DFT results

Within DFT-PBEsol, VWGe$_{2}$Si$_{2}$ [P4/mmm] (-2% (001) biaxial strain) is found to have a computed VBM–CBM gap of 0.00 eV.
Within DFT-PBE, ZnPbS$_{2}$ [P4mm] is found to have a computed VBM–CBM gap of 0.00 eV.
Within GW (G0W0 from PBE), HfO$_{2}$ (hafnium oxide) [P4$_{2}$/nmc] (at 10 GPa) is found to have a computed VBM–CBM gap of 6.30 eV. In the lab, HfO2 (phase not stated) at ambient pressure shows a band gap of 5.5 eV (approximate).
A 2D sheet of GeTe (germanium telluride) (biaxial in-plane strain ε = +0.5%) was studied in HSE03, where its computed VBM–CBM gap equals 0.84 eV.